## BiSbS$_{3}$ [#160]
PBE+D3(BJ) results
formation energy from the elements: -0.40 eV per atom

## CuCrTiTe4 [Ima2]
BLYP results
remark: doubtful: it includes the strain energy of another functional's geometry
formation energy from the elements: -0.31 eV per atom